DFT results

Task: estimate the PBEsol+DMFT result for BaCu3O4 (Cmmm) (+2% biaxial strain in the (010) plane).
Answer: largest persistent d-electron local moment in the paramagnet 0.464 μ_B, largest instantaneous d-shell moment m_inst 0.912 μ_B and quasiparticle mass enhancement factor m*/m_b 3.181

Q: What does PBEsol+DMFT give for orthorhombic Mo₂BaO₄ (Cmcm)?
A: The largest persistent d-electron local moment in the paramagnet is 0.487 μ_B, the largest instantaneous d-shell moment m_inst is 1.703 μ_B and the quasiparticle mass enhancement factor m*/m_b is 2.180.

Q: What does PBEsol+DMFT give for stannite Cu2MnSnS4 (I-42m) (+0.5% biaxial strain in the (110) plane)?
A: The largest persistent d-electron local moment in the paramagnet is 4.468 μ_B and the largest instantaneous d-shell moment m_inst is 4.515 μ_B.

Task: estimate the PBEsol+DMFT result for 2H-VS₂.
Answer: largest persistent d-electron local moment in the paramagnet 0.470 μ_B, largest instantaneous d-shell moment m_inst 1.802 μ_B and quasiparticle mass enhancement factor m*/m_b 1.531

Task: estimate the PBEsol+DMFT result for cubic ZnPtVLi (F-43m) (at the lattice parameters of LiNbPtZn).
Answer: largest persistent d-electron local moment in the paramagnet 0.602 μ_B, largest instantaneous d-shell moment m_inst 2.289 μ_B and quasiparticle mass enhancement factor m*/m_b 1.488

Task: estimate the PBEsol+DMFT result for Cu2Co2PtNi (P4/mmm) (-0.5% biaxial strain in the (001) plane).
Answer: largest persistent d-electron local moment in the paramagnet 1.456 μ_B, largest instantaneous d-shell moment m_inst 1.815 μ_B and quasiparticle mass enhancement factor m*/m_b 4.217

Q: What does PBEsol+DMFT give for alpha-FeBiO₃ (biaxially strained by -2% in the (0001) plane)?
A: The largest persistent d-electron local moment in the paramagnet is 4.670 μ_B and the largest instantaneous d-shell moment m_inst is 4.700 μ_B.

Q: What does PBEsol+DMFT give for Cr4NiGaS8 (F-43m)?
A: The largest persistent d-electron local moment in the paramagnet is 3.088 μ_B and the largest instantaneous d-shell moment m_inst is 3.315 μ_B.

Task: estimate the PBEsol+DMFT result for trigonal In₃Rh₂ (P-3m1) (P = 16 GPa).
Answer: largest persistent d-electron local moment in the paramagnet 0.043 μ_B, largest instantaneous d-shell moment m_inst 1.107 μ_B and quasiparticle mass enhancement factor m*/m_b 1.064

Q: What does PBEsol+DMFT give for orthorhombic CuBa₂O₃ (Immm) (biaxially strained by -1.5% in the (001) plane)?
A: The largest persistent d-electron local moment in the paramagnet is 0.056 μ_B, the largest instantaneous d-shell moment m_inst is 0.696 μ_B and the quasiparticle mass enhancement factor m*/m_b is 1.225.

Q: What does PBEsol+DMFT give for tetragonal In₂AuTi (P4/mmm) (uniaxial strain ∥ [001]: -1.2%)?
A: The largest persistent d-electron local moment in the paramagnet is 0.255 μ_B, the largest instantaneous d-shell moment m_inst is 1.712 μ_B and the quasiparticle mass enhancement factor m*/m_b is 1.231.

Task: estimate the PBEsol+DMFT result for tetragonal Cu₂SiO₄ (I-42d) (+1.6% biaxial strain parallel to (001), zero out-of-plane strain).
Answer: largest persistent d-electron local moment in the paramagnet 0.960 μ_B and largest instantaneous d-shell moment m_inst 0.982 μ_B

Task: estimate the PBEsol+DMFT result for cubic RuTiK₂F₆ (Fm-3m).
Answer: largest persistent d-electron local moment in the paramagnet 2.916 μ_B and largest instantaneous d-shell moment m_inst 2.933 μ_B

Q: What does PBEsol+DMFT give for CuMn2InS4 (I-42m) (on the lattice of CuMn2InSe4)?
A: The largest persistent d-electron local moment in the paramagnet is 4.837 μ_B and the largest instantaneous d-shell moment m_inst is 4.854 μ_B.

Q: What does PBEsol+DMFT give for orthorhombic CuTiZr (Imma)?
A: The largest persistent d-electron local moment in the paramagnet is 0.346 μ_B, the largest instantaneous d-shell moment m_inst is 1.687 μ_B and the quasiparticle mass enhancement factor m*/m_b is 1.160.

Task: estimate the PBEsol+DMFT result for PtPdSi (F-43m).
Answer: largest persistent d-electron local moment in the paramagnet 0.000 μ_B, largest instantaneous d-shell moment m_inst 0.755 μ_B and quasiparticle mass enhancement factor m*/m_b 1.012

Q: What does PBEsol+DMFT give for rhombohedral HfMnF₆ (R-3)?
A: The largest persistent d-electron local moment in the paramagnet is 4.915 μ_B and the largest instantaneous d-shell moment m_inst is 4.923 μ_B.

Q: What does PBEsol+DMFT give for Ta3Nb3Pt2 (Pmm2)?
A: The largest persistent d-electron local moment in the paramagnet is 0.161 μ_B, the largest instantaneous d-shell moment m_inst is 1.735 μ_B and the quasiparticle mass enhancement factor m*/m_b is 1.071.

Q: What does PBEsol+DMFT give for trigonal Ru₃Ta₂C₂N₃ (P3m1)?
A: The largest persistent d-electron local moment in the paramagnet is 0.160 μ_B, the largest instantaneous d-shell moment m_inst is 1.591 μ_B and the quasiparticle mass enhancement factor m*/m_b is 1.157.

Task: estimate the PBEsol+DMFT result for NbRh2Sn (I4/mmm).
Answer: largest persistent d-electron local moment in the paramagnet 0.200 μ_B, largest instantaneous d-shell moment m_inst 1.710 μ_B and quasiparticle mass enhancement factor m*/m_b 1.185

Task: estimate the PBEsol+DMFT result for tetragonal CrMo₂TaN₂ (P4mm).
Answer: largest persistent d-electron local moment in the paramagnet 2.368 μ_B and largest instantaneous d-shell moment m_inst 2.853 μ_B

Q: What does PBEsol+DMFT give for CrAu3 (Pm-3m)?
A: The largest persistent d-electron local moment in the paramagnet is 4.532 μ_B and the largest instantaneous d-shell moment m_inst is 4.587 μ_B.

Q: What does PBEsol+DMFT give for RhB (P63/mmc)?
A: The largest persistent d-electron local moment in the paramagnet is 0.041 μ_B, the largest instantaneous d-shell moment m_inst is 1.255 μ_B and the quasiparticle mass enhancement factor m*/m_b is 1.056.

Q: What does PBEsol+DMFT give for tetragonal Mn₂B (I4/mcm)?
A: The largest persistent d-electron local moment in the paramagnet is 0.352 μ_B, the largest instantaneous d-shell moment m_inst is 1.978 μ_B and the quasiparticle mass enhancement factor m*/m_b is 1.469.

Q: What does PBEsol+DMFT give for monoclinic AgNiO₂ (P2/m)?
A: The largest persistent d-electron local moment in the paramagnet is 1.188 μ_B and the largest instantaneous d-shell moment m_inst is 1.523 μ_B.

Task: estimate the PBEsol+DMFT result for TiIn6 (Fm-3m) (on the lattice of ZrIn6).
Answer: largest persistent d-electron local moment in the paramagnet 0.359 μ_B, largest instantaneous d-shell moment m_inst 1.744 μ_B and quasiparticle mass enhancement factor m*/m_b 1.142

Q: What does PBEsol+DMFT give for monoclinic MnAgO₂ (C2/m) (+2% biaxial strain parallel to (100), zero out-of-plane strain) (remark: not the ground state)?
A: The largest persistent d-electron local moment in the paramagnet is 3.916 μ_B and the largest instantaneous d-shell moment m_inst is 3.991 μ_B.

Task: estimate the PBEsol+DMFT result for hexagonal TiAs (P6₃/mmc) (uniaxial strain ∥ [11-20]: +3%).
Answer: largest persistent d-electron local moment in the paramagnet 0.120 μ_B, largest instantaneous d-shell moment m_inst 1.617 μ_B and quasiparticle mass enhancement factor m*/m_b 1.206

Task: estimate the PBEsol+DMFT result for orthorhombic AlVZnO₄ (Imma).
Answer: largest persistent d-electron local moment in the paramagnet 1.962 μ_B and largest instantaneous d-shell moment m_inst 2.158 μ_B

Task: estimate the PBEsol+DMFT result for tetragonal ZnIrMo₂ (P4/mmm) (at the lattice parameters of Fe₂IrZn).
Answer: largest persistent d-electron local moment in the paramagnet 0.077 μ_B, largest instantaneous d-shell moment m_inst 1.732 μ_B and quasiparticle mass enhancement factor m*/m_b 1.083

Task: estimate the PBEsol+DMFT result for tetragonal PdPtHf₄ (P4/mmm).
Answer: largest persistent d-electron local moment in the paramagnet 0.018 μ_B, largest instantaneous d-shell moment m_inst 0.807 μ_B and quasiparticle mass enhancement factor m*/m_b 1.004

Task: estimate the PBEsol+DMFT result for trigonal VPtTe₃S (P3m1).
Answer: largest persistent d-electron local moment in the paramagnet 2.047 μ_B and largest instantaneous d-shell moment m_inst 2.528 μ_B